SnGeO4 (Cmmm, orthorhombic), -1.5% biaxial strain in the (001) plane by AM05 -> energy relative to the unstrained cell 4.578 meV/atom, mean in-plane stress, positive in tension -4.547 GPa
InHCl (I4/mmm, tetragonal), at 6 GPa by HSE06 (remark: doubtful: two programs disagree under PBEsol) -> lattice constant c 14.97 Å, mean distance to the nearest neighbour 2.024 Å, shortest distance from Cl to its first shell of neighbours 2.449 Å, change in volume -37.93 %
Mo9W2Nb (Immm, orthorhombic), +1.5% biaxial strain in the (010) plane, other dimensions held by PBEsol -> calculated band gap 0.0 eV
PdBaS2O6 (C2/c, monoclinic) by r²SCAN -> density 4.112 g/cm³, mean distance to the nearest neighbour 1.708 Å, lattice constant a 8.130 Å, lattice constant b 5.061 Å, lattice constant c 15.87 Å, β of the conventional cell 91.93 °
GaAu3Mg4 (P4/mmm, tetragonal) by PBEsol -> lowest optical phonon at the zone centre (negative if imaginary) 46.31 cm⁻¹
Ba4SbCl5 (Immm, orthorhombic) by optB86b-vdW (remark: doubtful: it includes the strain energy of another functional's geometry) -> energy of formation -2.3 eV/atom
CuLi2RbSe2 (I4mm, tetragonal) by PET-MAD-S 1.6 (machine-learned potential) -> elastic constant C11 41.80 GPa, elastic constant C12 9.66 GPa, elastic constant C13 20.56 GPa, elastic constant C33 53.78 GPa, elastic constant C44 -2.28 GPa
TiHf2Se6 (C2/m, monoclinic) by LDA (remark: doubtful: it includes the strain energy of another functional's geometry) -> energy of formation -1.2 eV/atom
CdRbSbCl6 (P312, trigonal) by PBEsol -> shear modulus (Hill average) 5.03 GPa, Young's modulus (Hill average) 13.49 GPa, elastic constant C11 27.91 GPa, elastic constant C12 16.99 GPa, elastic constant C13 10.27 GPa, elastic constant C33 12.63 GPa
Rh2TiY (P4/mmm, tetragonal) by PET-OMat-S (machine-learned potential) -> lowest optical phonon at the zone centre (negative if imaginary) 94.08 cm⁻¹
Ni2Nb (Cmcm, orthorhombic), -0.8% biaxial strain in the (001) plane by r²SCAN (remark: without LO-TO splitting) -> top optical phonon 252 cm-1
Mg2SnPbPAs3 (P1) by PBEsol0 (remark: doubtful: it includes the strain energy of another functional's geometry) -> energy of mixing from Mg2Sn2PAs3 and Mg2Pb2PAs3 in the C2 structure -0.012 meV/atom
Ge2STe (Cm, monoclinic) by PBEsol -> volume 23 Å³/atom
SnRh2Nb (I4/mmm, tetragonal) by r²SCAN -> lattice constant a 4.094 Å, lattice constant c 7.688 Å, density 10.76 g/cm³, mean distance to the nearest neighbour 2.808 Å, mean distance from Nb to its 12 nearest neighbours 2.837 Å
Zr2TaC3 (P-3m1) by HSE06 -> lowest optical phonon at the zone centre (negative if imaginary) 113.3 cm⁻¹
Mg4Al (Immm) by WC -> calculated band gap 0.0 eV